crystal & space group & case & method & remark & result \\
\hline
the gas-phase reaction TiCl3(NHEt) → TiCl3(NH2) + C2H4 & - & - & PBE0-D3(BJ) & - & transition-state imaginary wavenumber (magnitude) 1682 1/cm; dTS(C-H), breaking bond 1.288 Å; dTS(N-C), breaking bond 2.223 Å; N-H distance of the forming bond at the TS 1.522 Å \\
regular O atom near the a-Al2O3/a-InGaZn4O7 interface & - & 3.0 Å into the amorphous Al2O3 from interface 2, total charge +1, reaction: O-H → H on another O, sought towards the channel's middle & HSE06 + transition-state theory with a kT/h prefactor & one path at one site in one model; not checked against measurements & decadic logarithm of the ZPVE-corrected rate constant of the reverse reaction in s⁻¹ at 125 °C 2.7; decadic logarithm of the ZPVE-corrected rate constant of the reverse reaction in s⁻¹ at 400 °C 7.1 \\
Cu & Fm-3m & Hf migration by the vacancy mechanism, on Cu's site, paired with a vacancy of Cu & PBEsol on r2SCAN geometries & not checked against measurements & 3D migration barrier 0.71 eV; maximum saddle-point energy of the dopant-moving jumps, with the lowest dopant–vacancy pair as zero 0.40 eV; impurity–vacancy binding energy (positive if attractive) 0.25 eV \\
bare TiN (100) substrate & - & C atom (in C8H10O2Ru; bonded to O and Ru; C-O 1.20 Å, C-Ru 1.84 Å) of the adsorbed product of the step Ru(dmbd)(CO)3 → Ru(dmbd)(CO)2* + CO* (dmbd = 2,3-dimethylbutadiene), coverage 0.86 per nm² & r2SCAN ΔSCF on r2SCAN+rVV10 geometries & its lab check passed, but had no case like this; the product may have lower forms & C 1s XPS peak position on a Fermi-referenced binding-energy scale calibrated with one measured line 285.78 eV \\
α-quartz SiO2 & P3221, #154 & magnesium dopant on a silicon site (Mg_Si), net spin 1 μB at charge +1 and 0 μB at charge 0 & HSE06 hybrid DFT & it has rearranged away from the named sites; the same atoms are lower as another defect; such barriers missed their lab check, and real ones can be far lower & classical barrier for hole capture at charge state 0 (configuration-coordinate diagram) 0.00 eV; hole capture barrier from Marcus theory (initial charge state 0) 0.01 eV \\
TiAl3 & I4/mmm & W on Al's site, the lowest of the inequivalent sites & optB86b-vdW on r2SCAN geometries & not checked against measurements & solution energy of W relative to bulk W and bulk Al 1.24 eV \\
clean W(110) surface & - & reaction CH3O3S* + H2O → MeSO3H + OH* at a full inhibitor layer of methanesulfonic acid (bound by MeSO3H → CH3SO3* + ½ H2; 6.1 per nm²), 1.48 nm² cell & rev-vdW-DF2//r2SCAN+rVV10 & r2SCAN+rVV10 missed its lab check on layers' densities and losses; a higher saddle may lie on the way; a lower path may exist; includes a rearrangement of the surface; the top comes before the co-reactant splits & barrier height measured from the adsorbed state 2.05 eV \\
Co_i (intralayer) in free-standing monolayer 1T-PtSe2 & - & - & HSE06 hybrid DFT & such sites, shapes and spins missed their lab check & shortest Co–Se bond length, charge state +1 2.43 Å; net Bader charge of Co in the +1 charge state 0.88 e; M_tot (spin only, q = 0) 3 μB; shortest Co–Se bond length, charge state 0 2.43 Å; net Bader charge of Co in the 0 charge state 0.88 e; shortest Co–Se bond length, charge state -1 2.43 Å \\
gas-phase dissociative ionization e⁻ + Ru(allyl)I(CO) → Ru(allyl)I + CO⁺ + 2 e⁻ & - & - & ωB97M-V//ωB97X-D3(BJ) & not checked against measurements & reaction threshold energy from thermochemistry at 0 K 16.01 eV \\
F diffusion toward the bulk at the Si-terminated CoSi2(111) surface & - & 2.0 F atoms/nm², from its most stable site on the surface to that up to 2.58 Å deep & RPBE + harmonic transition-state theory on rescaled rev-vdW-DF2 geometries and vibrations & not checked against measurements; the thin clean slab is slightly more stable with its upper planes slid; the saddle leads to a state with a displaced host atom & base-10 logarithm of the rate constant in s⁻¹ at 200 °C -37.0; base-10 logarithm of the rate constant in s⁻¹ at 300 °C -28.4; base-10 logarithm of the rate constant in s⁻¹ at 400 °C -22.4 \\
single Mo adatom on Al-substituted Ta(110) (Al in 1/4 of the top layer) & - & - & RPBE & not checked against measurements; the added element's arrangement is assumed & activation energy for adatom hopping along the easiest direction 1.266 eV; Ea for exchange with a surface atom 1.429 eV \\
a-InGaZnO4 & - & Ga atom (with a share of the trapped electrons; neighbours O at 1.94, 1.94, 1.96 and 2.03 Å; nearest metal Ga at 2.49 Å; 2.66 Å from the defect) at an O vacancy holding one H (charge -1; as H on metal; the missing O was bonded to 2 Ga and 1 Zn; nearest metals Ga at 1.9 Å, Zn at 2.1 Å, Ga at 2.7 Å, Ga at 3.1 Å and Zn at 3.4 Å) & LAK on r2SCAN geometries & such values missed their lab check; a learned potential made the glass; it may ionize in a larger cell; metals trap two of the electrons, and in HSE06 such forms are almost never as stable as charge +1 & quadrupole interaction constant C_Q of the ⁷¹Ga nucleus -15.9 MHz; asymmetry parameter η of the electric field gradient tensor 0.72 \\
GeH4 adsorbed on Ru(0001) bearing a monolayer H overlayer in fcc hollows & - & coverage 0.99 per nm², intact & r2SCAN+rVV10 & not checked against measurements & binding energy to the surface (negative if bound) -0.23 eV \\
wurtzite AlN & P63mc & N on Al's site, net spin 0 μB at charge 0 and 1 μB at charge -1, in a metastable form at charge 0 & r2SCAN + one-dimensional multiphonon theory with HSE06 coupling & a lower electronic state was found; such values missed their lab check badly, and real capture can be far faster & electron capture cross section by direct multiphonon emission at room temperature for the defect in charge state 0 4.1e-24 cm² \\
SiO2 on Si(001) & - & Si dangling bond (backed by three Si, a model of the Pb1 centre) with B in place of the Si near the interface, 0.7 Å into the Si from interface 2 & r2SCAN meta-GGA & one site in one model; the same calculation in HSE06 missed its lab check & trap energy ET − EV for the 0/-1 transition, referenced to the Si valence band 0.61 eV \\
the gas-phase dissociation HfF2(NH2) → HfF(NH2) + F & - & - & B2GP-PLYP-D3(BJ)//ωB97X-D3(BJ) & not checked against measurements; the spin-orbit correction may lower a closed shell slightly too much & D_0 6.74 eV \\